Computed values

Calculations on the (10-11) surface of WC-type ZrS in P-6m2 with r²SCAN+rVV10 yield a γ_surf of 1.9 J/m².
Calculations on K2ZnSb in R3m with DFT (r2SCAN) yield a magnetic moment of 0.0 μB per atom.
With r²SCAN+D3, we obtain for Ba3C in P6_3/mcm a magnetic moment of 0.0 μB per atom.
With DFT (r2SCAN), we obtain for Li2Cu5Zn5 in Pmm2 a magnetic moment of 0.0 μB per atom.
Calculations on SeO2 in P6_3/m with DD-RSH-CAM with spin-orbit coupling yield a theoretical difference between the lowest direct and fundamental band gaps (E_dir − Eg) in DD-RSH-CAM of 0.06 eV.
With DFT (r2SCAN), we obtain for LuB3O6 in Cc an ε(0) of 8.
With r²SCAN+rVV10, we obtain for Mo4C15O4N3Cl8 in Amm2 an atomic volume of 14 Å³/atom.
Calculations on Y3ScO6 in R-3 with r²SCAN0 yield an ε(0) of 12.
With hybrid DFT (HSE06), we obtain for ReRu2IrSi6 in Pbcn a theoretical Eg of 0.8 eV.
With Boltzmann equation in PET-MAD, on a structure that the potential relaxed and DFT didn't, we obtain for Cu2MgF6 in P2_1/c (temperature: 300) a coherence fraction κC/κL at 300 K (MLIP, BTE) of 21.53 %, a relative contribution of four-phonon processes to the scattering of heat-carrying modes at 300 K, from the Boltzmann transport equation with a machine-learned potential of 11.5 %, a phonon MFP at 50% of cumulative κL at 300 K from the Boltzmann transport equation with an MLIP of 10.2 nm, a phonon thermal conductivity along a at 300 K from the BTE with MLIP force constants of 3.33 W/(m K), a BTE-calculated LTC along the b axis at 300 K using a machine-learning force field (MLFF) of 3.30 W/(m K) and a c-axis lattice thermal conductivity at 300 K from the Boltzmann transport equation with a machine-learned potential of 2.95 W/(m K).
With AMSET (on HSE06's bands), we obtain for BaZn2As2 in Pnma (wavelength: 850, thickness: 1500, diameter: 30, bias: 3, gap: HSE06, bands: hse06) a μn (photodiode) of 96.8 cm² V⁻¹ s⁻¹ and a μp in the photodiode of 93.5 cm² V⁻¹ s⁻¹.
With r²SCAN+rVV10, we obtain for NaGe3P3 in Pmc2_1 a bulk modulus B0 of 32 GPa.
With DFT (PBEsol), we obtain for TiTaO4 in Pmc21 an atomic volume of 12 Å³/atom.
Calculations on CdS in R3m (temperature: 300) with DFT (r2SCAN) yield a lattice contribution to the c-axis thermal conductivity at 300 K from Boltzmann transport theory at the r2SCAN level of 10.30 W/(m K) and a lattice thermal conductivity enhancement on isotopic purification at 300 K (r2SCAN) of 4.2 %. In experiments on CdS (greenockite, P63mc), the thermal conductivity is 16 W/(m K) (along c).
Calculations on KBa3Sn5SbO16 in P2_1/m with DFT (r2SCAN) yield an atomic volume of 16 Å³/atom.
Calculations on SrMgZnTeO6 in P-3 with DFT (r2SCAN) yield an atomic volume of 14 Å³/atom.